DFT results

With HSE06, we obtain for an N vacancy with added F near the interface of Si3N4 on the polar faces of GaN (3.4 Å into amorphous Si3N4 from interface 1 (Ga face, (0001), of GaN)) (remark: one site in one model; shallow levels aren't counted) an equilibrium trap charge state with the Fermi level at Ev of GaN of 2 e and a stable charge q at the GaN conduction-band edge Fermi level position of 0.00 e.